Compound, Symmetry, Functional, DOS within ~0.4 eV of E_F [states/eV per atom]
Si2C, "I4_1/amd, No. 141", LDA, 0.225